{"compound": "cubic nickel monoaluminide", "space_group": "Pm-3m", "system": "free-standing 0.79 nm diameter [100] nanowire, 12 atoms per repeat, as Al6Ni6", "method": "RPBE on rescaled r²SCAN geometries", "remark": "this method missed its lab check on elements' work functions", "electron work function [eV]": 4.27}